Calculated properties

With ωB97X-D3(BJ), we obtain for CoCl2 + SiF2 → Co(SiClF2)Cl (insertion, gas phase) a transition-state entropy at 298 K and 1 bar (relative to the separated reactants, quartet path, step 2 of 2) of -153.3 J/(mol K) and a zero-point contribution to the transition-state enthalpy (relative to the separated reactants, quartet path, step 2 of 2) of 5.6 kJ/mol. Calculations on an Al vacancy near the interface of SiO2 on the polar faces of Al0.25Ga0.75N (0.6 Å into the Al0.25Ga0.75N from interface 1, the metal face, (0001), of Al0.25Ga0.75N against SiO2, at a site bonded to 3 N + 1 O) with HSE06 (remark: one site in one model; includes a wider rearrangement of the stack; a broken-symmetry spin state; this method missed its lab check) yield an effective correlation energy U_eff at charge state +1 of 0.41 eV and an effective correlation energy U_eff at charge state 0 of -0.81 eV. With r2SCAN, we obtain for a pair made of a S-for-N substitution and a Fe-for-Ga substitution in wurtzite gallium mononitride (space group P63mc, #186) (Cs-symmetric defect, net charge 0) a mean S–Ga distance (defect S to 3 Ga neighbours) of 2.234 Å and a total magnetic moment (spin contribution) of 4 Bohr magnetons. Calculations on cleavage of a bond to Cl in SiClN(C(CH3)(NCH3))(CH3)* forming SiN(C(CH3)(NCH3))(CH3)* and Cl* on CoSi2(110) terminated by a mixed Co/Si layer with r2SCAN+rVV10//rev-vdW-DF2 (remark: the same calculation in rev-vdW-DF2 missed its lab check; the saddle is mainly another motion than the bond's breaking) yield an intrinsic activation energy of the surface step, from the adsorbed reactant of 1.04 eV.